formula, symmetry, system, theory, lowest optical phonon at the zone centre (negative if imaginary) [cm⁻¹]
L10 MnGa, P4/mmm, -, DFT-PBEsol, 197.7
Al₄Sb₃As, Amm2, +1.6% biaxial strain in the (001) plane, DFT-PBE, 53.41
Sr2TiNbO6, P4/mmm, -3% biaxial strain in the (001) plane, MACE-MPA-0 (machine-learned potential), -142.3
SnO2, C2/c, -, DFT-PBEsol, -107.2
MoS2, -, sheet, MACE-MPA-0 (machine-learned potential), 253.8
NiAs-type ScTe, P63/mmc, "+3% biaxial strain in the (0001) plane, other dimensions held", PET-OMat-S (machine-learned potential), 104.8
TiAl, P-6m2, +1% biaxial strain in the (0001) plane, DFT-PBE, 181.2
In₂AlSb₂As, P3m1, -, DFT-PBE, 34.35
Cd2SSe, P3m1, "+2.25% biaxial strain in the (0001) plane, other dimensions held", Stillinger-Weber (force field), 83.19
TiS2, P-3m1, -, r2SCAN+rVV10, 147.9
NbRuCoAl, P4mm, -2.4% biaxial strain in the (001) plane, DFT-r2SCAN, 162.3
Pb₃Se₂Te, P3̄m1, -, MACE-MPA-0 (machine-learned potential), 35.30
antifluorite Mg2Sn, Fm-3m, -, DFT-PBEsol, 190.8
AgTiAl₂, P6̄m2, -, PET-OMat-S (machine-learned potential), 93.03
niobium ditelluride, -, ultrathin sheet, DFT-PBE, 102.1
ZrPtSe₄, P2/m, -, rev-vdW-DF2, -113.2
Pb3ZrTi2O9, Cm, -, DFT-r2SCAN, 34.57
CdZnO₂, P3m1, -, PBE+D4, 62.65
Ga₂PAs, P4̄m2, -, DFT-PBEsol, 68.32
LiGa₃, Pm3̄m, on the lattice of LiAl3, DFT-r2SCAN, 93.86
sodium metathioborate, R3m, -, PET-OMAD-S (machine-learned potential), 74.98
Ba₂OTe, R3̄m, -, SevenNet-0 (machine-learned potential), -73.83
KMgBi, P4/nmm, +0.75% shear strain between [100] and [001], PET-OMAD-S (machine-learned potential), 51.16
Ca2ZnP2, I4/mmm, -, PET-OMAD-S (machine-learned potential), 69.88